{"compound": "beta-magnesium silicide", "method": "PBEsol", "lattice constant a [Å]": 6.325, "density [g/cm³]": 2.014, "mean distance to the nearest neighbour [Å]": 2.739, "mean distance from Mg to its 4 nearest neighbours [Å]": 2.739, "expt.": "a = 6.35 Å (cF12), density = 1.94 g/cm³ (fluorite, 293 K)"}
{"compound": "MnNbCo4", "space_group": "F-43m", "system": "1/1 superlattice", "method": "AM05", "net moment [μB/atom]": 1.28}
{"compound": "VCoNiSi3", "space_group": "R3m", "method": "r2SCAN+rVV10", "volume [Å³/atom]": 12.9}
{"compound": "CaCoSn", "space_group": "P4/nmm", "method": "PBEsol", "computed band gap [eV]": 0.00}
{"compound": "CdHgZn4Se2Te4", "space_group": "C222", "system": "2/2 superlattice", "method": "PBEsol", "computed band gap [eV]": 0.00}
{"compound": "Ca2Ag3Ga", "space_group": "R-3m", "method": "r²SCAN", "density of states within about 0.4 eV of the Fermi level [states/eV per atom]": 0.474}
{"compound": "Na2SrCaSb2", "space_group": "P-4m2", "system": "1 + 1 superlattice", "method": "PET-MAD-S 1.6 (machine-learned potential)", "volume [Å³/atom]": 34.9}
{"compound": "FePtMn2Co2Ni2", "space_group": "Amm2", "system": "1/1 superlattice", "method": "SevenNet-0 (machine-learned potential)", "elastic Debye temperature [K]": 335.9}
{"compound": "BaMgO4", "space_group": "C2", "method": "PBEsol", "remark": "doubtful", "hole mass (harmonic mean over directions) [m_e]": 2.378}
{"compound": "HfScGa4", "space_group": "Pmma", "system": "2/2 superlattice", "method": "PBEsol", "density of states within about 0.4 eV of the Fermi level [states/eV per atom]": 0.323}
{"compound": "Ag4Si2TeSSe4", "space_group": "Cm", "system": "1 + 1 superlattice", "method": "mBEEF", "onset of strong absorption (10 per μm) [eV]": 2.245, "reflectance at 589 nm [%]": 27.89, "refractive index at 589 nm": 3.211, "extinction coefficient at 589 nm": 0.282, "refractive index at 193 nm": 2.055, "extinction coefficient at 193 nm": 1.552}
{"compound": "ordered K0.5Na0.5NbO3", "space_group": "P4mm", "system": "1/1 superlattice", "method": "WC", "volume [Å³/atom]": 12.6}
{"compound": "ordered MgSnSb0.5P0.5As", "space_group": "P1", "system": "1/1 superlattice", "method": "HSE06", "mean distance from Sb to its 4 nearest neighbours [Å]": 2.784}
{"compound": "La2AuZnGe2", "space_group": "P-6m2", "method": "optB88-vdW", "density of states within about 0.4 eV of the Fermi level [states/eV per atom]": 0.662}
{"compound": "Ag2CuNi", "space_group": "Cmmm", "system": "1/1 superlattice", "method": "PET-OMat-S (machine-learned potential)", "shear modulus (Hill average) [GPa]": 37.06, "Young's modulus (Hill average) [GPa]": 100.9, "highest zone-centre vibration of the computed cell [cm⁻¹]": 250.8, "Poisson's ratio (Hill average)": 0.361, "longitudinal speed of sound in a polycrystal [km/s]": 4.188, "transverse speed of sound in a polycrystal [km/s]": 1.953}
{"compound": "Al2PSb", "space_group": "R-3m", "method": "rMS-RPBEl", "remark": "doubtful: it includes the strain energy of another functional's geometry", "energy of formation [eV/atom]": -0.14}